{"formula": "Cs2SnBr2I4", "sg": "I4/mmm", "case": "(101) surface, 20.5 Å film", "xc": "vdW-DF2", "electron affinity χ [eV]": 5.28}
{"formula": "(11-20)-oriented HgZnS2 surface", "sg": "R3m, no. 160", "case": "4.0 Å slab", "xc": "HSE06@PBE", "electron affinity χ [eV]": 3.84}